First-principles data

When Ca-doped layered hexagonal ZnS (25% of cation sites, layers held flat) (stress-free, one quasi-random Zn36Ca12S48 cell) is calculated with LDA (remark: not checked against measurements), the a-axis length is 4.097 angstrom and the lattice constant c is 5.520 angstrom.
When the Cu<sub>Ge</sub> defect in rutile GeO<sub>2</sub> in P4<sub>2</sub>/mnm, tetragonal (net spin 2 μB at charge -1 and 1 μB at charge -2) is calculated with r²SCAN (remark: such values missed their lab check), the reorganisation energy λ for q = -1, starting at the q = -2 equilibrium geometry is 0.75 eV, the S<sub>HR</sub> in charge state -1, from the geometry of charge state -2 is 11, the effective phonon energy ħΩ in charge state -1, along the -1/-2 configuration coordinate is 59 meV, the reorganisation energy λ for q = -2, starting at the q = -1 equilibrium geometry is 0.75 eV, the S<sub>HR</sub> in charge state -2, from the geometry of charge state -1 is 11 and the effective phonon energy ħΩ in charge state -2, along the -1/-2 configuration coordinate is 59 meV.
We ran RPBE on S diffusion along the Σ17 (410)[001] symmetric tilt grain boundary in fcc Cu (remark: the same calculation in r2SCAN missed its lab check; may depend on the cell's width) and found that its activation energy for migration of the S interstitial or interstitialcy along [1-40] is 1.03 eV.
When the dissociation of SiH<sub>3</sub>CH<sub>3</sub>* into CH<sub>3</sub>* and SiH<sub>3</sub>* on the Si-terminated CoSi<sub>2</sub>(111) slab precovered by CH<sub>2</sub>CHCH<sub>2</sub> at 6.3 per nm² (1.12 nm² cell) is calculated with RPBE//rev-vdW-DF2 (remark: the barrier may be too high, as the path starts above the reactants' lowest state; a structure isn't fully relaxed; the surface itself rearranges; the layer rearranges into a higher form than its reference, and a lower one may exist; the search may have missed a lower arrangement of the layer; the barrier may be too low, as DFT didn't follow the whole path), the transition-state level on the energy profile, with the gas-phase reactant as zero is 4.20 eV.
We ran harmonic transition-state theory on RPBE//rev-vdW-DF2 on the reaction Ru(C6H6)(chd)* → Ru(cyclo[CCHCHCHCHCH])(chd)* + H* on Ru(0001) (chd: 1,3-cyclohexadiene) (remark: an adsorbate's ring lies on the surface, and has nearly left its metal) and found that its log10 of the backward rate constant in site⁻¹ s⁻¹ at 300 °C and unit coverages is -6.7.
When a Ga vacancy near the interface of SiO<sub>2</sub> on the polar faces of Al<sub>0.25</sub>Ga<sub>0.75</sub>N (0.8 Å into the Al0.25Ga0.75N from interface 1, the metal face, (0001), of Al0.25Ga0.75N against SiO2, at a site bonded to 3 N + 1 O) is calculated with HISS (remark: one site in one model; includes a wider rearrangement of the stack; the same calculation in HSE06 missed its lab check), the U_eff (q = +1) is 0.53 eV.
When a C atom (in C4FeO4; bonded to O and Fe; C-O 1.15 Å, C-Fe 1.75 Å; one of 2 alike) of the adsorbed product of the step Fe(CO)5 → Fe(CO)4* + CO on hydroxylated α-Al<sub>2</sub>O<sub>3</sub>(0001) surface with 15.3 bridging OH groups per nm² (coverage 0.73 per nm²) is calculated with r2SCAN ΔSCF on r2SCAN+rVV10 geometries (remark: its lab check passed, but had no case like this; the product may have lower forms; less sure, as electrons probably drifted into a level that the hole pulls down), the C 1s BE (vs. E<sub>vac</sub> of the adsorbate-free surface, one-point calibration to experiment) is 291.30 eV.
We ran HSE06-D3(BJ)//r2SCAN+rVV10 with a ωB97M-V cluster correction on the etch step (*Si)2(*SiH)SiH + CF3(g) → (*Si)2(*SiH)Si• + CHF3(g) (CF3• taking H) on silicon (100) surface in the 2×1 reconstruction with one hydrogen atom at each end of every dimer (1.18 nm² cell) (remark: r2SCAN+rVV10 missed its lab check on barriers; semilocal DFT tends to lower or remove radicals' barriers) and found that its E<sub>act</sub> (adsorbed reactants → TS) is 0.12 eV, its transition-state energy relative to the separated reactants is -0.01 eV, its backward activation energy E<sub>a</sub>,b (adsorbed products as reference) is 1.40 eV and its overall activation barrier including desorption (largest uphill energy difference from any state to a later one) is 0.15 eV.
When perovskite BaZrO3 with 1 Ge for Zr in 8 formula units (stress-free, space group Pm-3m, pseudocubic axes a ≤ b ≤ c, single domain at 0 K and fixed strain) is calculated with r2SCAN+rVV10 with PBEsol's Born charges and ε∞ (remark: this method missed its lab check; its symmetry isn't settled), the smallest eigenvalue of the static dielectric tensor is 47.9, the intermediate principal component of the diagonalized static dielectric tensor is 47.9 and the highest principal value of the static permittivity tensor is 47.9.
When an adlayer of Cp on Al-terminated D023-ZrAl3(110) (2.45 nm² cell) is calculated with rev-vdW-DF2 (remark: not checked against measurements), the average formation energy per adsorbed species at 0.4 per square nanometre, relative to CH<sub>4</sub> and H<sub>2</sub> in the gas phase is 4.89 eV, the average formation energy per adsorbed species at 0.8 per square nanometre, relative to CH<sub>4</sub> and H<sub>2</sub> in the gas phase is 4.89 eV, the average formation energy per adsorbed species at 2.0 per square nanometre, relative to CH<sub>4</sub> and H<sub>2</sub> in the gas phase is 4.92 eV, the average formation energy per adsorbed species at 2.4 per square nanometre, relative to CH<sub>4</sub> and H<sub>2</sub> in the gas phase is 4.98 eV, the average formation energy per adsorbed species at 2.9 per square nanometre, relative to CH<sub>4</sub> and H<sub>2</sub> in the gas phase is 5.03 eV and the average formation energy per adsorbed species at 3.3 per square nanometre, relative to CH<sub>4</sub> and H<sub>2</sub> in the gas phase is 5.15 eV.
When a freestanding MgO thin film with (100) surfaces and 7 cation layers derived from the Fm-3m rocksalt structure (3×3 cell, bare, doped with 1 Ca for Mg per 79 Å² cell, dopants in the outermost cation layer) is calculated with r2SCAN+rVV10 (remark: not checked against measurements), the average bond-vector change from doping in cation layer 1, counting from the doped side is 0.09 angstrom, the average bond-vector change from doping in cation layer 2, counting from the doped side is 0.02 angstrom, the average bond-vector change from doping in cation layer 3, counting from the doped side is 0.01 angstrom, the average bond-vector change from doping in cation layer 4, counting from the doped side is 0.00 angstrom, the average bond-vector change from doping in cation layer 5, counting from the doped side is 0.00 angstrom and the average bond-vector change from doping in cation layer 6, counting from the doped side is 0.00 angstrom.
We ran RPBE//r2SCAN+rVV10 on the reaction N-H* + SiH3(NEt2) → N-SiH3* + HNEt2 (first ligand exchange) on (0001) surface of β-Si<sub>3</sub>N<sub>4</sub> covered with NH<sub>2</sub> (6.0 nm⁻²) and NH (6.0 nm⁻²) (1.50 nm² cell) (remark: r2SCAN+rVV10 missed its lab check on barriers) and found that its E<sub>act</sub> (adsorbed reactants → TS) is 1.54 eV, its transition-state energy relative to the separated reactants is 1.82 eV, its reverse energy barrier from the product state before desorption is 1.64 eV and its largest energy rise from any state to any later state along the reaction coordinate, including product desorption is 1.82 eV.